Computed values

crystal  system  method  remark  result
Ir(111)/Si-terminated 3C-SiC(111) coincidence interface containing Ta  Γ = 1/0.77 atoms/nm², 4:3 interface supercell, twisted by 30°, SiC lattice strained 1.9% and 1.9%  DFT-r2SCAN  not checked against measurements; an idealized interface, with no sites tried inside the SiC; the conductor would break within itself first; includes a transfer of charge that parted faces wouldn't have  free-surface segregation energy from a substitutional site in bulk Ir (negative if bound) (solute on the SiC fracture surface) 3.82 eV
m-hafnium oxide  Ba–N complex (Ba$_{Hf}$–N$_{O}$), charge +2, spin 1/2, on the O site with 3 Hf at a mean 2.08 Å, about C1 symmetry, nucleus: Hf with 6 O at 2.00 to 2.22 Å, 3.26 Å from the atom with the most spin  r²SCAN on HSE06 geometries  -  net spin on the atom (in its Voronoi cell) 0.007 electrons